Simulation summary

At the level of a mean-field microkinetic model on rev-vdW-DF2 (worse than guessing on published processes), thermal-mode ALD Ru on Ru(101̄1) (precursor: Ru(CH2C(CH3)C(CH3)CH2)(CO)₃, co-reactant: HCOOH) (doses: 10 Pa for 2 s then 100 Pa for 10 s, with 5 s purges, dmbd: 2,3-dimethylbutadiene) (remark: this model missed its lab check; the precursor already loosens a ligand as it lands; the model has no sink for the precursor's carbon, so any that stays limits growth; the precursor may go on decomposing, so the real window may end far lower; the film may be impure) shows a bottom of the ALD process temperature window, scan of 50–400 °C of 325 °C. According to a mean-field microkinetic model on optB88-vdW//rev-vdW-DF2 (worse than guessing on published processes), Rh-on-Rh(211) thermal ALD (Rh(C5H4Et)(cod) → H₂) (doses: 10 Pa for 2 s then 100 Pa for 10 s, with 5 s purges, cod: 1,5-cyclooctadiene) (remark: this model missed its lab check; every site acts as a step edge in the model; the precursor already loosens a ligand as it lands; the model has no sink for the precursor's carbon, so any that stays limits growth) has a bottom of the ALD process temperature window, scan of 50–400 °C of 275 °C. According to a mean-field microkinetic model on r²SCAN+rVV10//rev-vdW-DF2 (worse than guessing on published processes), thermal atomic layer deposition of Ir on Ir(111) using Ir(CH₂CHCH₂)(CO)₃, O₂ and NH₃, pulsed in that order (doses: 10 Pa for 2 s then 100 Pa for 10 s then 100 Pa for 10 s, with 5 s purges) (remark: this model missed its lab check; the model has no sink for the precursor's carbon, so any that stays limits growth; near this end, growth that counts as self-limited may still rise with the dose) has a bottom of the ALD process temperature window, scan of 50–400 °C of 275 °C.